PBEsol run on Nb2Al (I4/mcm), neutral Al vacancy, 24-atom cell finished: density of states within about 0.4 eV of the Fermi level = 0.832 states/eV per atom
BEEF-vdW run on Pd6Pt2V (Fmmm, no. 69), neutral missing platinum atom (Va_Pt), cell size N_atoms = 27 finished: density of states within about 0.4 eV of the Fermi level = 1.020 states/eV per atom